1. NiTiF6 (Fm-3m, cubic): r²SCAN+U maximum local spin magnetic moment μ_spin within a sphere 1.77 μ_B
2. In7GeIrO8 (F-43m, cubic): r²SCAN calculated electronic band gap 0.8 eV
3. Tl2PdF8 (C2/m, monoclinic): r²SCAN maximum local spin magnetic moment μ_spin within a sphere 1.34 μ_B
4. KTlMnCl4 (P21/m, monoclinic): r²SCAN+U+rVV10 Vzz(Mn) 1.56 ×10²¹ V/m², manganese electric field gradient (EFG) asymmetry parameter 0.70, Mn quadrupolar coupling constant CQ (absolute value) 12.4 MHz, highest NQR transition frequency for Mn 3.45 MHz